Computed values

Task: estimate the r²SCAN+rVV10 result for the band of the bend of OH bonded to Hf and Zr (mixed with the Zr-O stretch of OH bonded to Hf and Zr; torsion of OH bonded to Si; the 2nd highest in wavenumber of 3 such; one mode per cell) at the reacting site after the step Zr-O-H* + HfCl4 → Zr-O-HfCl3* + HCl (earlier: ZrCl4 binds at O-H and loses Cl as HCl, then H2O replaces the grafted group's Cl with OH, releasing HCl (three times)) on low-cristobalite SiO2(101) (single-silanol coverage: 4.9 nm⁻²) (slab model with a cell area of 1.6 nm²) (remark: such values missed their lab check in r2SCAN+rVV10; the product may have lower forms; less sure, as it couples to atoms that were held).
Answer: harmonic wavenumber 524 cm-1